First-principles data

Calculations on SrSnO3 [Imma] (-3% biaxial strain in the (001) plane) with PBEsol yield a computed VBM–CBM gap of 2.09 eV. When SrSnO3 (Pnma) is measured, the optical gap is 3.88 eV (298 K, direct allowed transition, undoped, UV-visible absorption).
With PBEsol, we obtain for rock-salt BaS [Fm-3m] (+1% biaxial strain in the (001) plane) a min. optical phonon freq. at Γ (imag. as negative) of 134.6 cm^-1 and an average ε∞ of 5.016. In experiments on unstrained BaS (rock-salt, Fm-3m), the electronic permittivity is 4.64.